When Ba2GeP2 (No. 14) is calculated with r²SCAN+rVV10, the electron mass 3° off the c-axis is 0.35 m0, the electron effective mass along b is 0.55 m0 and the electron effective mass m* along a direction tilted 3° from the reciprocal axis a* is 1.8 m0.
We ran DFT (r2SCAN) on gallium selenide (Ga4Se3) (No. 58) and found that its electron m* (∥ a) is 0.18 m0, its electron m* (∥ c) is 0.22 m0 and its electron effective mass along b is 0.26 m0.
We ran r²SCAN+rVV10 on SiBr3 (hexabromodisilane) (No. 12) and found that its electron effective mass m* along a direction tilted 4° from the reciprocal axis a* is 0.82 m0, its electron effective mass along b is 0.91 m0 and its electron mass 4° off the c-axis is 1.8 m0.
We ran r²SCAN+rVV10 on rubidium indium antimonide (RbInSb) (No. 12) and found that its m_e* (⊥ bc) is 0.13 m0, its electron effective mass along b is 0.13 m0 and its electron m* (∥ c) is 0.29 m0.
When Fr2GeTe3O12 (No. 166) is calculated with DFT (r2SCAN), the m_e* (∥ ab) is 0.27 m0 and the electron m* (∥ c) is 0.25 m0.
When C14H21NO (No. 4) is calculated with r²SCAN+rVV10, the electron effective mass along b is 33 m0 and the electron effective mass in a direction tilted 15 degrees from the a axis is 49 m0.
We ran r²SCAN+U on sodium lithium manganese chloride (Na2LiMnCl6) (No. 1) and found that its effective mass of electrons at an angle of 3° to [10−1] is 4.6 m0 and its effective mass of electrons at an angle of 12° to [111] is 20 m0.
When Na2BiInS4 (P2/m) is calculated with DFT (r2SCAN), the electron effective mass along b is 0.26 m0, the electron effective mass in a direction tilted 4 degrees from the a axis is 0.31 m0 and the electron mass 4° off the ab-plane normal is 0.36 m0.